Formula & Case & Functional & Remark & Formation energy with the Fermi level at midgap [eV] & Preferred defect charge q with the electron chemical potential at mid-gap [e] \\
\hline
zincblende ZnSe & carbon replacing selenium ($\mathrm{C_{Se}}$), atoms exchanged with reservoirs of the pure elements & rev-vdW-DF2 with HSE06 band edges & not checked against measurements & 4.95 & -1 \\